Task: estimate the HSE result for trigonal MoPtTe<sub>4</sub> (molybdenum platinum telluride) (P-3m1).
Answer: magnetic moment 0.40 μB/atom

Task: estimate the GGA-PBEsol result for Zr2VW (R-3m).
Answer: magnetic moment 0.00 μB/atom

Q: What does r2SCAN+D3(BJ) give for monoclinic CaCdVO<sub>4</sub> (calcium cadmium vanadium oxide) (Cm)?
A: The magnetic moment is 0.14 μB/atom.

Q: What does HSE give for monoclinic Cu<sub>4</sub>Fe<sub>2</sub>SiGeS<sub>8</sub> (Pm)?
A: The magnetic moment is 0.50 μB/atom.

Q: What does r²SCAN give for NbVCl6 (I4/mmm) (remark: not the ground state)?
A: The magnetic moment is 0.00 μB/atom.

Q: What does SCAN give for LiRuF6 (P312)?
A: The magnetic moment is 0.38 μB/atom.

Task: estimate the HSE result for tetragonal BaFe<sub>2</sub>Si<sub>2</sub>N (I4/mmm).
Answer: magnetic moment 0.85 μB/atom

Task: estimate the rVV10 result for 1T-VSe<sub>2</sub> (sheared by +1.5% between the [1-100] and [11-20] axes).
Answer: magnetic moment 0.26 μB/atom

Q: What does GGA-PBEsol give for orthorhombic Ti<sub>2</sub>NbCo<sub>6</sub>Ga<sub>3</sub> intermetallic (Immm)?
A: The magnetic moment is 0.33 μB/atom.

Task: estimate the GGA-PBEsol result for rhombohedral MnPtF<sub>6</sub> (manganese platinum fluoride) (R-3) (+1% axial strain in the [11-20] direction).
Answer: magnetic moment 0.00 μB/atom

Task: estimate the MS2 result for trigonal MgCdMn<sub>4</sub>Te<sub>6</sub> (magnesium cadmium manganese telluride) (P3m1) (remark: not the ground state).
Answer: magnetic moment 1.67 μB/atom

Task: estimate the GGA-PBEsol result for cubic KBaTi<sub>2</sub>O<sub>6</sub> (potassium barium titanium oxide) (Fm-3m).
Answer: magnetic moment 0.08 μB/atom

Task: estimate the r²SCAN result for tetragonal La<sub>2</sub>MnO<sub>4</sub> (lanthanum manganese oxide) (I4/mmm).
Answer: magnetic moment 0.00 μB/atom

Task: estimate the HSE12 result for orthorhombic HfW<sub>2</sub>TiO<sub>8</sub> (hafnium tungsten titanium oxide) (Imm2) (fixed HfZr<sub>2</sub>TiO<sub>8</sub> cell).
Answer: magnetic moment 0.17 μB/atom

Task: estimate the HISS result for cubic Ba<sub>2</sub>ZrMnO<sub>6</sub> (barium zirconium manganese oxide) (Fm-3m) (remark: not the ground state).
Answer: magnetic moment 0.30 μB/atom

Task: estimate the GGA-PBEsol result for orthorhombic LaCo<sub>2</sub>SbAs (Fmm2).
Answer: magnetic moment 0.32 μB/atom

Task: estimate the r²SCAN result for tetragonal KCoO<sub>2</sub> (potassium cobalt oxide) (P4/nmm) ((001) plane strained biaxially by +2%, remaining dimensions unchanged) (remark: not the ground state).
Answer: magnetic moment 1.00 μB/atom

Task: estimate the r²SCAN result for ErOF (R-3m).
Answer: magnetic moment 1.00 μB/atom

Q: What does HSE give for Hg2MnZnS2Se2 (P1) (+3% biaxial strain in the (001) plane, other dimensions held)?
A: The magnetic moment is 0.00 μB/atom.

Task: estimate the BLYP result for trigonal Sr<sub>2</sub>CoZnO<sub>2</sub>Se<sub>2</sub> (P3m1) (-0.5% axial strain in the [11-20] direction) (remark: not the ground state).
Answer: magnetic moment 0.38 μB/atom

Task: estimate the GGA-PBEsol result for cubic MgScIrNi intermetallic (F-43m) (fixed MgScIrRh cell).
Answer: magnetic moment 0.00 μB/atom

Q: What does PBEsol+SOC give for tetragonal TbMn<sub>2</sub>Si<sub>2</sub> (terbium manganese silicide) (I4/mmm) (remark: not the ground state)?
A: The magnetic moment is 1.87 μB/atom.
Measurements on it find a saturation moment per atom of 1.12 μB (ThCr2Si2 type, powder, 4.2 K, at 20 kOe, Faraday method).

Task: estimate the GGA-PBEsol result for orthorhombic V<sub>2</sub>CrCo<sub>6</sub>Al<sub>3</sub> intermetallic (Immm).
Answer: magnetic moment 0.58 μB/atom

Task: estimate the HSE06+D3(BJ) result for monoclinic ZrTiVS<sub>6</sub> (zirconium titanium vanadium sulfide) (Cm) (fixed ZrTiSnS<sub>6</sub> cell).
Answer: magnetic moment 0.11 μB/atom